crystal	system	theory	remark	ground-state Bader charge of C [e]	Bader charge of C with the core hole (hole charge included) [e]	ΔN_Bader of the adsorbate (core-hole state minus ground state, overestimates charge transfer)
dried amorphous SiO2, with strained, exposed Si and 1.4 free OH per nm²	C atom (in C4H10O3P; bonded to 2 H and 2 C; C-C 1.52 to 1.53 Å) of reacted BuPO3H2 (split into C4H10O3P (on Si) and H (on O)), coverage 0.69 per nm²	r2SCAN on r2SCAN+rVV10 geometries	one small patch, and a learned potential made the glass; the surface is metastable, as it has a lower form; other products may be lower	0.07	-1.07	0.06
Ru(0001) surface with a 1/4 ML p(2×2) oxygen adlayer in hcp hollow sites	C atom (bonded to 2 H and O, and to Ru of the surface) of intact adsorbed HCHO, adsorption density 0.99 nm⁻²	r2SCAN on r2SCAN+rVV10 geometries	-	0.30	-0.59	0.79